Calculations on the Ge–Zn complex (Ge(Al)–Zn(Al)) in corundum (Al2O3) (charge state +1, total spin 1/2, approximate point group C1) with r2SCAN on HSE06 geometries yield a total spin population on the Al atoms of -0.01 electrons, a total spin population on the Ge atoms of 0.00 electrons, a total spin population on the O atoms of 0.87 electrons and a total spin population on the Zn atoms of 0.14 electrons.

Calculations on S on N's site next to Ti on Al's site in wurtzite AlN [P63mc] (charge +1, spin 1/2, about Cs symmetry) with r2SCAN on HSE06 geometries yield a total spin population on the Al atoms of 0.08 electrons, a total spin population on the N atoms of 0.09 electrons, a total spin population on the S atoms of 0.03 electrons and a total spin population on the Ti atoms of 0.81 electrons.